With PBEsol, we obtain for Ag2CaGeO4 [I-42m, tetragonal] an elastic constant C33 of 101.7 GPa, an elastic constant C44 of 3.98 GPa, a Poisson's ratio (Hill average) of 0.456, a longitudinal speed of sound in a polycrystal of 4.431 km/s, a transverse speed of sound in a polycrystal of 1.261 km/s and an elastic Debye temperature of 173.4 K.
Calculations on Pb2ZrTiO6 (lead zirconate titanate 50/50) [P4/mmm, tetragonal] with PBE yield an elastic constant C33 of 282.3 GPa, an elastic constant C44 of 77.06 GPa, a Poisson's ratio (Hill average) of 0.283, a longitudinal speed of sound in a polycrystal of 5.893 km/s, a transverse speed of sound in a polycrystal of 3.241 km/s and an elastic Debye temperature of 451.1 K.